## Ba₂InReO₆ (space group Fm-3m, cubic), indium-site cadmium, substituted fraction x = 1/4
MACE-MPA-0 (machine-learned potential) results
substitution energy E_sub: 0.29 eV

## In₃Ga₅As₇Sb (space group Pm, monoclinic)
SCAN+rVV10 results
remark: doubtful: it includes the strain energy of another functional's geometry
formation energy: -0.26 eV per atom

## RuCuAl₃ (space group I4mm, tetragonal), neutral hydrogen interstitial, 25 atoms per supercell
DFT-PBEsol results
electronic DOS in a window of about ±0.4 eV centered on the Fermi energy: 0.330 states/eV per atom

## CsYMnBr₆ (space group P312, trigonal), (11-20) facet, slab thickness = 10.5 Å
r²SCAN+rVV10 results
magnetic moment per atom: 0.56 μB per atom

## BaSr₇Pd₂Au₆ (space group Fmm2, orthorhombic)
DFT-PBEsol results
calculated band gap: 0.00 eV

## NbIr₂Cu, film, in (100) orientation,, approximately 8 Å in thickness, {110}-oriented in the parent tetragonal frame, zinc in place of the outermost copper
DFT-PBEsol results
vacuum work function: 4.77 eV

## Sc₂IrCrO₈ (space group Cmmm, orthorhombic), neutral oxygen vacancy defect (next to 1 Cr and 2 Sc), 24-atom supercell, elemental reference states
DFT-PBEsol results
remark: doubtful
formation energy E_f: 2.08 eV

## TiAlN2 (space group I-42d), neutral Ti-on-Al antisite, 32-atom cell, from the pure elements
PET-MAD-S 1.6 (machine-learned potential) results
formation energy E_f: -0.68 eV

## HfZr2 (space group P-62m), Ta substituting for Zr (next to 6 Hf and 6 Zr), 25% Ta
LAK results
electronic DOS in a window of about ±0.4 eV centered on the Fermi energy: 1.040 states/eV per atom

## Sc₂InN₃ (space group Pmmn, orthorhombic), (100) facet, slab thickness = 9.6 Å
DFT-PBEsol results
E_vac − E_VBM: 4.02 eV

## BaCdAsF (space group P4/nmm), (100) surface, 13.1 Å film
DFT-PBEsol results
electron affinity χ: 2.59 eV

## VPd₃Cu₂, film, in (101) orientation,, approximately 13 Å in thickness, {301}-oriented in the parent tetragonal frame, silver in place of the outermost copper
DFT-r2SCAN results
vacuum work function: 4.36 eV

## SrPb2Te3 (space group P-3m1), neutral Sr-on-Pb antisite, 24-atom cell, from the pure elements
DFT-HSE06 results
formation energy E_f: -2.97 eV

## ZrNi₂Ge₃ (space group I4/mmm, tetragonal), germanium-site silicon (7-fold site), substituted fraction x = 1/12
PET-MAD-S 1.6 (machine-learned potential) results
substitution energy E_sub: -0.32 eV

## Cd3Zn2SeTe4 (space group Imm2), (100) surface, 8.8 Å film
WC results
E_vac − E_VBM: 5.19 eV

## Ti₂Rh₃ (space group I4/mmm, tetragonal), (001) facet, slab thickness = 22.4 Å
DFT-PBEsol results
vacuum work function: 4.41 eV